Simulation summary

crystal, space group, case, functional, result
Ga2In6PdO8, Fm-3m, electron carriers, r2SCAN + SOC, Seebeck coefficient at 900 K (doping 1e+18 per cm³) -426 μV/K; Seebeck coefficient at 900 K (doping 1e+19 per cm³) -236 μV/K; Seebeck coefficient at 900 K (doping 1e+20 per cm³) -96 μV/K
CuBO2, I-42d, calculated at 600 K, DFT-r2SCAN, cubic forces at classical thermal displacements percent of harmonic 19; four phonon percent of heat carrying phonons scattering 31; tunnelling percent of conductivity 31